Computed values

Within DFT-r2SCAN, the Σ21 (541)[-111] symmetric tilt grain boundary in fcc Au (remark: may depend on the cell's size) is found to have a closest Au-Au approach of 2.67 Å.